{"formula": "monoclinic AgFeF5", "sg": "C2/m, monoclinic", "xc": "HSE", "cell volume per atom [Å^3/atom]": 15}